crystal; space group; case; functional; remark; result
7.5 H/nm² adsorbed on the initially bare 4H-SiC (11-20) surface; -; periodic surface cell, 1.07 nm² in area; r2SCAN+rVV10; -; number of severed backbonds in the slab cell 0
(101) surface of α-cristobalite SiO2 with 4.9 Q³ silanols per nm²; -; "reaction O-SiCl3* + OH → O-SiCl2(OH)* + Cl (ligand's substitution by a radical; following O-H* + SiCl4 → O-SiCl3* + HCl; the grafted Si is bonded to one O of the surface), simulation box cross-sectional area: 1.63 nm2"; transition-state theory on rev-vdW-DF2//r2SCAN+rVV10; "not checked against measurements; a barrierless path may exist; a lower path may exist"; "log_10 r for barrier crossing from the gas phase (r in s⁻¹ per unoccupied site, p = 1 Torr, T = 200 °C) 4.9; log_10 r for barrier crossing from the gas phase (r in s⁻¹ per unoccupied site, p = 1 Torr, T = 300 °C) 4.6; log_10 r for barrier crossing from the gas phase (r in s⁻¹ per unoccupied site, p = 1 Torr, T = 400 °C) 4.4"
antipolar orthorhombic (Pbca) ZrO2 with Nd on 6.25% of the cation sites and compensating vacancies on 1.56% of the O sites; -; clamped to the polar phase's (001) plane at -2% biaxial strain, in its own lowest orientation, one quasi-random Zr30Nd2O63 cell; LDA; "not checked against measurements; 4f levels left out"; calculated bandgap (counting any defect levels) 3.43 eV
fluorinated monoclinic ZrO2(-111) surface at a F coverage of 18.0 nm⁻²; -; ligand transfer F* + AlCl2(CH3) → Cl* + AlFCl(CH3), which hands Cl to a top Zr atom (originally bonded to 5 F and 3 O), periodic surface cell, 1.33 nm² in area; RPBE//r2SCAN+rVV10; "not checked against measurements; the starting site has a lower form; the surface is metastable, as it has a lower form"; "reactant adsorption energy before reaction (negative means binding) -0.03 eV; reaction energy at infinite separation of both reactants and products 0.32 eV; energy of reaction from the isolated reactants to the adsorbed products, without desorption 0.18 eV; desorption energy of the product molecule 0.14 eV"
a shorted capacitor of polar (Pca21) Hf0.5Zr0.5O2 (001) between N-ended TiN(111) electrodes; -; 8 cation planes thick, ordered alloy, rock-salt TiN strained to fit the film, abrupt single-domain model, polarization counted from cubic fluorite, with 1 O added for each outermost cation at its top interface, polarized toward the top interface; r2SCAN+rVV10; not checked against measurements; average out-of-plane polar displacement of cations relative to anions in the bulk 0.29 Å
an N vacancy near the interface of HfO2 on GaN(0001); -; 1.5 Å into the GaN from interface 1, the Ga face, (0001), of GaN against HfO2, at a site bonded to 4 Ga; TASK; "one site in one model; the defect moves or rebonds away from this site; includes a wider rearrangement of the stack; the same calculation in HSE06 missed its lab check"; "spacing of the (q/q−1) and (q+1/q) charge transition levels, U_eff = ε(q/q−1) − ε(q+1/q), at q = +1 3.42 eV; spacing of the (q/q−1) and (q+1/q) charge transition levels, U_eff = ε(q/q−1) − ε(q+1/q), at q = 0 -2.34 eV"
m-HfO2; -; S incorporated on the O sublattice next to W incorporated on the Hf sublattice, charge +2, on the O site with 3 Hf at 2.04 to 2.14 Å, atom: W with 6 O at 1.87 to 2.17 Å and 1 S at 2.28 Å, part of the defect; HSE06 ΔSCF on r2SCAN geometries; such values missed their lab check, which had only other elements; W 4f XPS chemical shift vs. W on the Hf site (q = +2) -0.63 eV
(11-20) face of AlN, otherwise bare; -; "reaction H2O(g) + H* → OH* + H2(g) (exchange with a surface group; the molecule's H atom bonds to the surface group's H atom, and the rest of the molecule stays on the surface) at a surface Al atom, simulation box cross-sectional area: 1.07 nm2"; RPBE//r2SCAN+rVV10; "not checked against measurements; a lower path may exist; the saddle may be that of another motion"; "barrier height ΔE‡ referenced to the adsorbed reactant state 1.07 eV; energy of the transition state with respect to the infinitely separated reactants -0.37 eV; reverse barrier from the adsorbed products 0.05 eV; overall E_a (max. rise from any state to a later state, incl. desorption) 1.07 eV"
O monovacancy near the interface of Al2O3-capped, As-terminated GaAs(001); -; depth 2.5 Å into a-Al2O3 above interface 1, the upper GaAs(001) face with As termination, bonded to 3 Al; r2SCAN; "one site in one model; a lower structure may be missing; the same calculation in HSE06 missed its lab check"; spacing of the (q/q−1) and (q+1/q) charge transition levels, U_eff = ε(q/q−1) − ε(q+1/q), at q = +1 -0.25 eV
Zr-doped GaAs (F-43m, 6.25% of Ga sites substituted, 1.4×10²¹ cm⁻³); -; neutral dopants arranged periodically, fixed undoped r2SCAN cell, without spin-orbit interaction; r2SCAN; not checked against measurements; "atom-projected weight of Zr at the conduction band edge E_C 0.3 %; E_c(minority spin) − E_c(majority spin) 0.016 eV"
bare Ge(100) surface with buckled (asymmetric) dimers ordered p(2×2); -; reaction SiH2Cl2 → SiH2Cl* + Cl* (dissociative adsorption), slab model with a 1.28 nm² lateral cell; transition-state theory on rev-vdW-DF2//r2SCAN+rVV10; "r2SCAN+rVV10 missed its lab check on barriers; a barrierless path may exist"; "base-10 logarithm of the rate constant (s⁻¹) at 300 °C, with the adsorbed state as the initial state 8.8; base-10 logarithm of the rate constant (s⁻¹) at 400 °C, with the adsorbed state as the initial state 9.2"
ScAl; Pm-3m; Fe migration by the vacancy mechanism, on Al's site, paired with a vacancy of Al; PBEsol on r2SCAN geometries; -; magnetic moment of Fe in the lowest-energy state 0 μ_B
Sn_1 on Fe(100); -; -; RPBE; the same calculation in r2SCAN+rVV10 missed its lab check on metal adatoms; E_ads (vs. isolated atom, negative = bound) -3.672 eV
hexagonal La2O3; P-3m1; N on O's site next to Si on La's site, charge +1, spin 1/2, on the O site with 6 La at a mean 2.73 Å, about Cs symmetry, nucleus: La with 6 O at 2.35 to 2.88 Å and 1 N at 2.75 Å, 2.75 Å from the atom with the most spin, mean of 2 alike; HSE06; this charge is never the stable one; "Voronoi spin population of the atom -0.003 electrons; atomic d spin population ρ_d (PAW sphere) -0.002 electrons"
a-In–Ga–Zn–O with cation ratio In:Ga:Zn = 3:2:1; -; "O atom (neighbours Ga at 1.81 Å (which has 4 O), Ga at 1.87 Å (4 O), Ga at 1.99 Å (5 O); 3.29 Å from the defect) at an O vacancy holding one H (charge +1; as H on metal; the missing O was bonded to 2 In and 1 Ga; nearest metals In at 1.9 Å, In at 2.1 Å, Ga at 2.7 Å, Ga at 3.1 Å and Ga at 3.4 Å)"; r2SCAN ΔSCF; "not checked against measurements; a learned potential made the glass; without the cell's charged background, about 0.2 eV higher per unit of positive charge"; oxygen 1s core-level binding energy minus its mean value in the film without defects 0.42 eV
polar Pca2_1 Hf0.5Zr0.5O2(001) slab between the (110) faces of two tungsten electrodes shorted together; -; 8 cation layers thick, ordered alloy, bcc W strained to match the film, abrupt interfaces, single domain, polarization relative to cubic fluorite, 1/2 extra N per outermost cation at the top interface, P pointing toward that interface; TASK on r2SCAN+rVV10 geometries; not checked against measurements; Φ_n(top interface) − Φ_n(stoichiometric top interface) -0.08 eV